Calculations on SnTaGe2 (Pmc21) with HSE06 hybrid DFT yield a frequency of the lowest Γ-point optical mode (negative values denote imaginary frequencies) of 10.84 1/cm.
With HISS, we obtain for Sn₃TeSe₈ (R3̄m) (+2.25% [112̄0]/[0001] shear strain) (remark: doubtful) a theoretical band gap E_g of 0.4 eV.
With MACE-MPA-0 (machine-learned potential), we obtain for MnZn₃Se₄ (P4̄3m) a bulk modulus K of 27 GPa.
Calculations on AcSCl (F4̄3m) ((111) biaxial strain, ε = -1%) with HSE06 hybrid DFT yield a mean atomic volume of 29 A^3/atom.